Computed values

| Compound | Symmetry | System | Functional | Remark | Result |
|---|---|---|---|---|---|
| zinc-blende AlSb | - | substitutional beryllium impurity at the aluminum site, charge -1, defect conc. 1E20 cm-3, w/o free-carrier scattering | r2SCAN + T-matrix and Boltzmann transport | this method missed its lab check on dopants that give free carriers; the defect's scattering is probably a little low | κ_L (300 K, defect IFC perturbation only) 51.8 W/m·K |
| c-BN | - | substitutional antimony impurity at the boron site, defect charge +1, spin moment 1 μ_B, 1×10²⁰ defects per cm³, phonon-electron scattering not included | PBEsol (partly with r2SCAN force constants) + T-matrix and Boltzmann transport | the same calculation in r2SCAN missed its lab check on dopants that give free carriers; the defect's scattering is probably a little low; leaves out scattering by the defect's spin or reorientation; from a small supercell, whose images affect the defect strongly | lattice thermal conductivity κ_L at room temperature for a boundary mean free path of 20 nm 54.5 W/m·K; lattice thermal conductivity κ_L at room temperature for a boundary mean free path of 100 nm 123 W/m·K; lattice thermal conductivity κ_L at room temperature for a boundary mean free path of 1000 nm 191 W/m·K |
| β-Si3N4 | - | substitutional calcium impurity at the silicon site, charge -2, defect conc. 1E20 cm-3, w/o free-carrier scattering | PBEsol (partly with r2SCAN force constants) + T-matrix and Boltzmann transport | the same calculation in r2SCAN missed its lab check on dopants that give free carriers; the defect's scattering is probably a little low; this method makes the pure crystal's conductivity far too high | κ_L (⊥ c, 300 K) 37.7 W/m·K; c-axis lattice thermal conductivity κ_L at room temperature 69.1 W/m·K |
| cubic AlP | - | substitutional yttrium impurity at the aluminum site, electrically neutral | r2SCAN + T-matrix and Boltzmann transport | this method missed its lab check | lattice contribution to the thermal conductivity at room temperature with 1 × 10¹⁷ defects per cm³ 105 W/m·K; 300 K lattice thermal conductivity at a defect density of 1E18 cm-3 99.4 W/m·K; κ_lat(300 K) at a defect concentration of 1×10¹⁹ cm⁻³ 80.7 W/m·K; phononic thermal conductivity at room temperature with 1 × 10²⁰ defects per cubic centimeter 43.1 W/m·K; phonon heat conductivity for 1 × 10²¹ defects per cubic centimeter at room temperature 14.7 W/m·K |
| wurtzite AlN | P63mc | Li on Al's site, charge -2, no free-carrier scattering, averaged over directions | HSE06 (partly with r2SCAN force constants) + T-matrix and Boltzmann transport | the same calculation in r2SCAN missed its lab check on dopants that give free carriers; the defect's scattering is probably a little low | lattice contribution to the thermal conductivity at room temperature with 1 × 10¹⁷ defects per cm³ 340 W/m·K; 300 K lattice thermal conductivity at a defect density of 1E18 cm-3 338 W/m·K; κ_lat(300 K) at a defect concentration of 1×10¹⁹ cm⁻³ 319 W/m·K; phononic thermal conductivity at room temperature with 1 × 10²⁰ defects per cubic centimeter 220 W/m·K; phonon heat conductivity for 1 × 10²¹ defects per cubic centimeter at room temperature 86.0 W/m·K |
| 4H-SiC | P63mc, hexagonal | substitutional sulfur impurity at the carbon site, 4H, C(h) site, neutral defect, directionally averaged | HSE06 (partly with r2SCAN force constants) + T-matrix and Boltzmann transport | the same calculation in r2SCAN missed its lab check; from a small supercell, whose images affect the defect strongly | lattice contribution to the thermal conductivity at room temperature with 1 × 10¹⁷ defects per cm³ 471 W/m·K; 300 K lattice thermal conductivity at a defect density of 1E18 cm-3 464 W/m·K; κ_lat(300 K) at a defect concentration of 1×10¹⁹ cm⁻³ 411 W/m·K; phononic thermal conductivity at room temperature with 1 × 10²⁰ defects per cubic centimeter 259 W/m·K; phonon heat conductivity for 1 × 10²¹ defects per cubic centimeter at room temperature 119 W/m·K |
| cubic C | Fd-3m, cubic | substitutional tellurium, q = -1, S = 1/2, Te relaxed off-site, no electron-phonon scattering, defect density 1e20 cm⁻³ | HSE06 (partly with r2SCAN force constants) + T-matrix and Boltzmann transport | the same calculation in r2SCAN missed its lab check on dopants that give free carriers; leaves out scattering by the defect's spin or reorientation; from a small supercell, whose images affect the defect strongly | κ_lat at room temperature with the defects modeled as pure mass disorder 557 W/m·K; κ_L (300 K, defect IFC perturbation only) 753 W/m·K |
| zinc-blende GaP | F-43m, cubic | substitutional lanthanum impurity at the gallium site, neutral, defect concentration 1 × 10²⁰ cm⁻³ | PBEsol (partly with r2SCAN force constants) + T-matrix and Boltzmann transport | the same calculation in r2SCAN missed its lab check; from a small supercell, whose images affect the defect strongly; rough, as an atom is too loosely held to be harmonic | lattice thermal conductivity κ_L at room temperature for a boundary mean free path of 20 nm 5.91 W/m·K; lattice thermal conductivity κ_L at room temperature for a boundary mean free path of 100 nm 11.5 W/m·K; lattice thermal conductivity κ_L at room temperature for a boundary mean free path of 1000 nm 17.6 W/m·K |
| GaSb-I | - | substitutional boron impurity at the gallium site, electrically neutral | r2SCAN + T-matrix and Boltzmann transport | this method missed its lab check | lattice contribution to the thermal conductivity at room temperature with 1 × 10¹⁷ defects per cm³ 36.2 W/m·K; 300 K lattice thermal conductivity at a defect density of 1E18 cm-3 36.1 W/m·K; κ_lat(300 K) at a defect concentration of 1×10¹⁹ cm⁻³ 34.5 W/m·K; phononic thermal conductivity at room temperature with 1 × 10²⁰ defects per cubic centimeter 25.9 W/m·K; phonon heat conductivity for 1 × 10²¹ defects per cubic centimeter at room temperature 11.8 W/m·K |
| cubic GaAs | - | phosphorus interstitial defect, charge +1, defect conc. 1E20 cm-3, w/o free-carrier scattering | r2SCAN + T-matrix and Boltzmann transport | this method missed its lab check on dopants that give free carriers; the defect's scattering is probably a little low | lattice thermal conductivity κ_L at room temperature for a boundary mean free path of 20 nm 5.03 W/m·K; lattice thermal conductivity κ_L at room temperature for a boundary mean free path of 100 nm 8.67 W/m·K; lattice thermal conductivity κ_L at room temperature for a boundary mean free path of 1000 nm 12.4 W/m·K |
| rhombohedral zinc indium gallium oxide ZnInGaO4 | R3m, rhombohedral | substitutional titanium impurity at the gallium site, ordered cell, q = +1, no phonon-electron scattering, n_def = 1e20 cm⁻³, isotropic average | r2SCAN + T-matrix and Boltzmann transport | this method missed its lab check on dopants that give free carriers; the defect's scattering is probably a little low; the real, disordered material conducts heat much less well | κ_L (300 K, defect IFC perturbation only) 24.1 W/m·K |
| bixbyite In2O3 | - | substitutional chromium impurity at the indium site, C2-symmetric In site, charge +1, 2 unpaired electrons, no free-carrier scattering, 1e20 defects/cm³ | PBEsol (partly with r2SCAN force constants) + T-matrix and Boltzmann transport | the same calculation in r2SCAN missed its lab check on dopants that give free carriers; the defect's scattering is probably a little low; leaves out scattering by the defect's spin or reorientation | lattice thermal conductivity κ_L at room temperature for a boundary mean free path of 20 nm 3.38 W/m·K; lattice thermal conductivity κ_L at room temperature for a boundary mean free path of 100 nm 5.62 W/m·K; lattice thermal conductivity κ_L at room temperature for a boundary mean free path of 1000 nm 9.48 W/m·K |